Simulation summary

Calculations on the gas-phase protolysis BCl(OH)2 + H2O → B(OH)3 + HCl with CCSD(T)//ωB97X-D3(BJ) yield a ΔH$_r$(T = 298 K) of -43.8 kJ mol⁻¹. With CCSD(T)//ωB97X-D3(BJ), we obtain for the gas-phase reaction of WOCl$_4$ with CH$_3$C(O)OH giving WO(CH$_3$C(O)O)Cl$_3$ and HCl (remark: the same calculation in ωB97M-V missed its lab check on transition metals' reaction enthalpies) a ΔH$_r$(T = 298 K) of -27.9 kJ mol⁻¹. With CCSD(T)//ωB97X-D3(BJ), we obtain for the gas-phase oxidative addition Ir(C2H4)Cp + CH4 → IrH(C2H4)(CH3)Cp (remark: the same calculation in ωB97M-V missed its lab check on transition metals' reaction enthalpies) a ΔH$_r$(T = 298 K) of -104.8 kJ mol⁻¹. Calculations on the formation of PtH(SiHCl$_2$)(CH$_3$)$_2$(CO)$_2$ from Pt(CH$_3$)$_2$(CO)$_2$ and SiH$_2$Cl$_2$ by gas-phase oxidative addition with PBE0-D3(BJ)//ωB97X-D3(BJ) (remark: the same calculation in ωB97M-V missed its lab check on transition metals' reaction enthalpies) yield a ΔH$_r$(T = 298 K) of 8.4 kJ mol⁻¹. Calculations on the gas-phase abstraction Ru(PhEt)(chd) + F → Ru(cyclo[C(CHCH3)CHCHCHCHCH])(chd) + HF (PhEt: ethylbenzene, chd: 1,3-cyclohexadiene) with PBE0-D3(BJ)//ωB97X-D3(BJ) (remark: the same calculation in ωB97M-V missed its lab check on transition metals' reaction enthalpies) yield a ΔH$_r$(T = 298 K) of -190.1 kJ mol⁻¹. With PBE0-D3(BJ)//ωB97X-D3(BJ), we obtain for the gas-phase protolysis Sc(MeCp)3 + N2H4 → Sc(NH2NH)(MeCp)2 + MeCpH (MeCpH: 1-methylcyclopentadiene) (remark: the same calculation in ωB97M-V missed its lab check on transition metals' reaction enthalpies) a ΔH$_r$(T = 298 K) of -19.1 kJ mol⁻¹. With r2SCAN-D4//ωB97X-D3(BJ), we obtain for the formation of RhH$_2$I(PF$_3$)$_3$ from RhH(PF$_3$)$_3$ and HI by gas-phase oxidative addition (remark: the same calculation in ωB97M-V missed its lab check on transition metals' reaction enthalpies) a ΔH$_r$(T = 298 K) of -121.8 kJ mol⁻¹. With PW6B95-D3(BJ)//ωB97X-D3(BJ), we obtain for the gas-phase protolysis SiH(N(CH3)2)3 + PH3 → CH3N(CH3)SiH(PH2)N(CH3)CH3 + HN(CH3)2 a ΔH$_r$(T = 298 K) of 48.4 kJ mol⁻¹. With PW6B95-D3(BJ)//ωB97X-D3(BJ), we obtain for the gas-phase ligand exchange Ni(acac)2 + Al(CH3)2Cl → Ni(acac)Cl + Al(acac)(CH3)2 (acac: acetylacetonate) (remark: not checked against measurements; a ground state's spin is unsure) a ΔH$_r$(T = 298 K) of -67.7 kJ mol⁻¹. Calculations on the gas-phase reaction RuBr3 + H2 → RuHBr2 + HBr with CCSD(T)//PBE0-D3(BJ) (remark: not checked against measurements; the program warned about an electronic state) yield a 298 K reaction enthalpy of 30.4 kJ mol⁻¹. Calculations on the gas-phase silylation Cu(dmap)2 + SiH2Cl2 → Cu(SiHCl2)(dmap) + Hdmap (Hdmap: 1-dimethylamino-2-propanol, dmap: 1-dimethylamino-2-propoxide) with ωB97M-V//ωB97X-D3(BJ) (remark: not checked against measurements) yield a ΔH$_r$(T = 298 K) of 89.6 kJ mol⁻¹, a molar Gibbs energy change on reaction at 100 °C and a pressure of 1 bar of 75.3 kJ mol⁻¹, a molar Gibbs energy change on reaction at 200 °C and a pressure of 1 bar of 71.9 kJ mol⁻¹, a molar Gibbs energy change on reaction at 300 °C and a pressure of 1 bar of 68.6 kJ mol⁻¹ and a molar Gibbs energy change on reaction at 400 °C and a pressure of 1 bar of 65.4 kJ mol⁻¹. With PBE0-D3(BJ)//ωB97X-D3(BJ), we obtain for the gas-phase formation of MoClI$_3$ and HI from MoI$_4$ and HCl by protonolysis (remark: the same calculation in ωB97M-V missed its lab check on transition metals' reaction enthalpies) a ΔH$_r$(T = 298 K) of 11.1 kJ mol⁻¹. Calculations on the gas-phase silylation Ir(hfac)(CO)2 + Si2H6 → Ir(SiH3)(CO)2 + SiH3OC(CF3)(CHC(CF3)(O)) (hfac: hexafluoroacetylacetonate) with PW6B95-D3(BJ)//ωB97X-D3(BJ) (remark: not checked against measurements) yield a ΔH$_r$(T = 298 K) of 77.6 kJ mol⁻¹. With ωB97M-V//ωB97X-D3(BJ), we obtain for the vapor-phase ligand metathesis of BH$_2$Br with AlH$_3$ giving BH$_3$ and AlH$_2$Br (remark: not checked against measurements) a ΔH$_r$(T = 298 K) of -73.3 kJ mol⁻¹, a molar Gibbs energy change on reaction at 100 °C and a pressure of 1 bar of -73.2 kJ mol⁻¹, a molar Gibbs energy change on reaction at 200 °C and a pressure of 1 bar of -73.2 kJ mol⁻¹, a molar Gibbs energy change on reaction at 300 °C and a pressure of 1 bar of -73.3 kJ mol⁻¹ and a molar Gibbs energy change on reaction at 400 °C and a pressure of 1 bar of -73.3 kJ mol⁻¹. Calculations on the protonolysis reaction ReF$_6$ + HN(CH$_3$)$_2$ → Re(N(CH$_3$)$_2$)F$_5$ + HF in the gas phase with r2SCAN-D4//ωB97X-D3(BJ) (remark: the same calculation in ωB97M-V missed its lab check on transition metals' reaction enthalpies; strong spin-orbit coupling is left out) yield a ΔH$_r$(T = 298 K) of -74.7 kJ mol⁻¹. With CCSD(T)//ωB97X-D3(BJ), we obtain for the abstraction reaction SiH$_3$N(CH$_3$)$_2$ + O → SiH$_3$N(CH$_2$)(CH$_3$) + OH in the gas phase a ΔH$_r$(T = 298 K) of -41.5 kJ mol⁻¹. With PBE0-D3(BJ)//ωB97X-D3(BJ), we obtain for the formation of RhH$_2$F(CO)$_3$ from RhH(CO)$_3$ and HF by gas-phase oxidative addition (remark: the same calculation in ωB97M-V missed its lab check on transition metals' reaction enthalpies) a ΔH$_r$(T = 298 K) of 63.5 kJ mol⁻¹. Calculations on the gas-phase oxidative addition Rh(C2H4)Cp + H2S → RhH(C2H4)Cp(SH) with CCSD(T)//ωB97X-D3(BJ) (remark: the same calculation in ωB97M-V missed its lab check on transition metals' reaction enthalpies) yield a ΔH$_r$(T = 298 K) of -125.2 kJ mol⁻¹. With CCSD(T)//ωB97X-D3(BJ), we obtain for the gas-phase formation of Sn(OH)$_2$Cl$_2$ and HCl from Sn(OH)Cl$_3$ and H$_2$O by protonolysis a ΔH$_r$(T = 298 K) of 51.1 kJ mol⁻¹. With ωB97M-V//ωB97X-D3(BJ), we obtain for the gas-phase ligand exchange Ni(acac)2 + SiH2I2 → Ni(acac)I + SiH2IOC(CH3)(CHC(CH3)(O)) (acac: acetylacetonate) (remark: not checked against measurements; a ground state's spin is unsure) a ΔH$_r$(T = 298 K) of 7.4 kJ mol⁻¹, a molar Gibbs energy change on reaction at 100 °C and a pressure of 1 bar of 2.7 kJ mol⁻¹, a molar Gibbs energy change on reaction at 200 °C and a pressure of 1 bar of 1.4 kJ mol⁻¹, a molar Gibbs energy change on reaction at 300 °C and a pressure of 1 bar of 0.2 kJ mol⁻¹ and a molar Gibbs energy change on reaction at 400 °C and a pressure of 1 bar of -1.1 kJ mol⁻¹. Calculations on the gas-phase protolysis ZrCl4 + (CH3)2NNH2 → Zr(CH3N(CH3)NH)Cl3 + HCl with r2SCAN-D4//ωB97X-D3(BJ) (remark: the same calculation in ωB97M-V missed its lab check on transition metals' reaction enthalpies) yield a ΔH$_r$(T = 298 K) of 13.0 kJ mol⁻¹. With r2SCAN-D4//ωB97X-D3(BJ), we obtain for the gas-phase ligand exchange InCl3 + Ga(CH3)3 → In(CH3)Cl2 + Ga(CH3)2Cl (remark: not checked against measurements) a ΔH$_r$(T = 298 K) of -52.1 kJ mol⁻¹. With CCSD(T)//ωB97X-D3(BJ), we obtain for the gas-phase formation of Al(CH$_3$)$_2$(PH$_2$) and CH$_4$ from Al(CH$_3$)$_3$ and PH$_3$ by protonolysis a ΔH$_r$(T = 298 K) of -51.2 kJ mol⁻¹. Calculations on the abstraction reaction Si(CH$_3$)$_4$ + Cl → Si(CH$_2$)(CH$_3$)$_3$ + HCl in the gas phase with PBE0-D3(BJ)//ωB97X-D3(BJ) yield a ΔH$_r$(T = 298 K) of -11.2 kJ mol⁻¹.